First-principles data

formula & symmetry & method & energy of formation [eV per atom] \\
\hline
Rb$_2$Pt(CO$_3$)$_2$ & #12 & r²SCAN & -1.51 \\
TiPd$_4$Sn intermetallic & #12 & r²SCAN & -0.57 \\